Simulation summary

| crystal | case | functional | remark | ²H C_Q [MHz] | quadrupole asymmetry parameter η |
|---|---|---|---|---|---|
| amorphous InGaZnO4 (cooled at 270 K/ps) | H atom (neighbours Ga at 1.67 Å (which has 4 O), Ga at 1.73 Å (3 O); nearest O at 2.56 and 2.62 Å) at an O vacancy holding one H (charge -1; as H on metal; the missing O was bonded to 1 In and 2 Ga; nearest metals Ga at 1.7 Å, Ga at 1.8 Å, In at 2.5 Å, Ga at 3.4 Å and Zn at 3.4 Å) | LAK on r2SCAN geometries | such values missed their lab check, which had only other elements; a learned potential made the glass; metals trap two of the electrons, and in HSE06 such forms are almost never as stable as charge +1; includes a lasting rearrangement of the glass | 0.103 | 0.04 |